DFT results

rev-vdW-DF2 run on MoAg₂Te₄ (No. 121) (remark: doubtful: the gap is so narrow that the bands may be inverted) finished: electron band mass = 0.48 mₑ
DFT (PBEsol) run on Al₇PSb₆ (No. 119) finished: electron band mass = 0.21 mₑ
DFT (PBEsol) run on silver indium diselenide (No. 84) (remark: doubtful: it relaxed to a cell whose proportions differ from the given one's by over 8%) finished: electron band mass = 0.40 mₑ
DFT-LDA run on InSbS₂ (No. 160), +0.75% biaxial strain in the (0001) plane (remark: doubtful) finished: electron band mass = 0.26 mₑ